compound  symmetry  system  method  remark  result
SrAu3Pb  P4/nmm, No. 129  -  r2SCAN  -  energy of formation -0.4 eV per atom
Cd3Be2Se4Te  R3m  -  HSE06  -  computed smallest direct gap 0.934 eV; hole mass (harmonic mean over directions) 0.376 m_e
Zr2GeC MAX phase  P63/mmc, No. 194  -  PET-OMat-S (machine-learned potential)  -  bulk modulus 136 GPa
InAlW2O8  P-3m1, No. 164  -  PBEsol0  -  computed band gap 6.0 eV
Pd8Ag  I4/mmm  -  EAM (force field)  -  shear modulus (Hill average) 45.93 GPa; Young's modulus (Hill average) 127.2 GPa; elastic constant C11 257.8 GPa; elastic constant C12 125.2 GPa; elastic constant C13 165.8 GPa; elastic constant C33 219.3 GPa
MnPtTe  R3m, No. 160  -0.5% uniaxial strain along [1-100]  PBEsol  -  density of states within about 0.4 eV of the Fermi level 0.323 states/eV per atom; largest spin moment on one atom 4.039 μB; energy relative to the unstrained cell 0.062 meV/atom; uniaxial stress, positive in tension -0.212 GPa
TiWRu3Co2Ni  I212121  -  MACE-MPA-0 (machine-learned potential)  -  volume 13 Å³ per atom
Zr2TiRh3  Immm, No. 71  +4.5% uniaxial strain along [001], other dimensions held  r2SCAN  doubtful  energy relative to the unstrained cell 24.78 meV/atom
Cs2ZnSnTeSe3  Cm, No. 8  -  r2SCAN  -  volume 34 Å³ per atom
Y6ScAlN8  P2/m, No. 10  -  PET-OMAD-S (machine-learned potential)  -  shear modulus (Hill average) 110.5 GPa; Young's modulus (Hill average) 273.0 GPa; Poisson's ratio (Hill average) 0.236; longitudinal speed of sound in a polycrystal 7.515 km/s; transverse speed of sound in a polycrystal 4.420 km/s; elastic Debye temperature 617.7 K
Ti5In  Cmmm, No. 65  -  LDA+SOC  -  computed band gap 0.0 eV
Cu2TiSeTe2  Cmc21, No. 36  -  PET-OMat-S (machine-learned potential)  -  volume 21 Å³ per atom
CmSi2  I41/amd, No. 141  -  PBEsol+SOC  -  net moment 2.0 μB per atom
Ag3SbO4  C2/c, No. 15  -  r2SCAN  -  mean distance from the Sb site to its 4 nearest neighbours 1.900 Å
Mn3SiTe4  I-42m, No. 121  -  HSE06  not the ground state; doubtful: it includes the strain energy of another functional's geometry  energy of formation -0.3 eV per atom
LaY2O4  Cmcm, No. 63  -  PBEsol  -  elastic Debye temperature 468.3 K